Calculated properties

At the r2SCAN level, the F-Si pair (F_N–Si_Ga) in gallium(III) nitride shows a lowest energy found relative to the nearest pair (charge +3, 3.23 Å apart) of -0.55 eV, a lowest energy found relative to the nearest pair (charge +3, 3.73 Å apart) of -0.66 eV, a lowest energy found relative to the nearest pair (charge +3, 3.74 Å apart) of -0.66 eV and a lowest energy found relative to the nearest pair (charge +3, 4.54 Å apart) of -0.75 eV. At the r2SCAN level, the Si-Si pair (Si_Ga–Si_Ga) in β-gallium(III) oxide shows a lowest energy found relative to the nearest pair (charge +2, 4.34 Å apart) of -0.10 eV.